| Formula | Symmetry | System | Functional | Surface energy [J/m²] |
|---|---|---|---|---|
| GaAl3N4 | Cm | (31-3) surface | DFT (r2SCAN) | 2.37 |